Within rev-vdW-DF2//r2SCAN+rVV10, the reaction O-H* + Ru(acac)3 → O-Ru(acac)2* + Hacac (Ru(acac)3 = tris(acetylacetonato)ruthenium) at a full inhibitor layer of acetic acid (bound by AcOH + OH* → C2H3O2* + H2O; 3.4 per nm²) on amorphous SiO₂ with 4.1×10¹⁴ OH/cm² (A = 1.45 nm² per cell) (remark: not checked against measurements; an unconfirmed saddle; one patch of a glass that a learned potential made; the slab has a lower form) is found to have a transition-state energy (relative to the separated reactants) of 1.38 eV.